According to ωB97M-V//ωB97X-D3(BJ), the ligand-exchange pathway from SiH2I2 + SiCl(CH3)3 to SiHClI2 + SiH(CH3)3 in the gas phase (remark: not checked against measurements) has a reaction enthalpy at 298 K of 27.2 kJ/mol, a Gibbs energy of reaction at 100 °C and 1 bar of 25.3 kJ/mol, a Gibbs energy of reaction at 200 °C and 1 bar of 25.0 kJ/mol, a Gibbs energy of reaction at 300 °C and 1 bar of 24.7 kJ/mol and a Gibbs energy of reaction at 400 °C and 1 bar of 24.4 kJ/mol.

According to r²SCAN-D4//ωB97X-D3(BJ), the gas-phase reaction MoH2Cp2 + C6H5OH → MoH2(OC6H5)Cp + CpH (second reactant: a molecular model of a phenolic hydroxyl; surface modeled: an oxidised carbon mask, or a resist) (remark: not checked against measurements) has a reaction enthalpy at 298 K of 135.2 kJ/mol.